First-principles data

| Compound | Symmetry | Case | Theory | Remark | Result |
|---|---|---|---|---|---|
| WMo3S4Se4 | P-6m2 | neutral Se-on-S antisite (site 2 of 2), 36-atom cell | DD-RSH-CAM | - | computed widest gap in the density of states around E_F 1.409 eV; computed gap between the highest occupied and lowest unoccupied levels 1.409 eV |
| Rh₂CoZrTi₂ | I4mm | - | HSE06 | - | total magnetic moment per atom 0.06 Bohr magnetons per atom |
| A15 SnMo₃ | Pm-3n | tungsten-for-tin substitution (W_Sn), 1 in every 8 substituted | optB88-vdW | doubtful: it includes the strain energy of another functional's geometry | energy of substitution -0.09 eV |
| ZrHf₅C₆ | P-3m1 | neutral vacant hafnium site (Va_Hf) (site 1 of 3), 36 atoms per supercell | HSE06 | - | density of states within about 0.4 eV of the Fermi energy 0.216 states/eV per atom |
| ZrTe₃ | P2₁/m | - | SCAN+rVV10 | - | density of states within about 0.2 eV of the Fermi energy 0.261 states/eV per atom |
| In₃Zn₄La₂Mg | C222 | gold-for-indium substitution (Au_In) (4-fold site), 1 in every 9 substituted | MS0 | doubtful: it includes the strain energy of another functional's geometry | energy of substitution -0.16 eV |
| SnSrS₂ | P2₁/m | (010) facet, film thickness 6.2 Å | PBEsol | - | specific surface energy 0.72 J/m2 |
| ordered Sc₀.₃₇₅In₀.₂₅Al₀.₃₇₅N | P2/m | neutral vacant nitrogen site (Va_N) (site 1 of 3), 32-atom simulation cell, with respect to the elemental phases | r²SCAN+rVV10 | - | formation enthalpy 4.95 eV |